Simulation summary

Q: What does GGA-PBEsol give for CHfN3Ti3 (I4mm)?
A: The average volume per atom is 10.1 Å³/atom.

Task: estimate the PET-OMat-S (machine-learned potential) result for MgPb2Se4Sn (C2/m) (P = 3 GPa) (remark: without LO-TO splitting).
Answer: highest-frequency Γ mode without LO–TO splitting 207 cm^-1

Task: estimate the GGA-PBEsol result for MnRe2FeB4 (Pm).
Answer: magnetic moment 0.37 Bohr magnetons per atom

Task: estimate the HSE06 result for As2ScY (R-3m) (fixed YScSb2 cell).
Answer: calculated energy gap 0.00 eV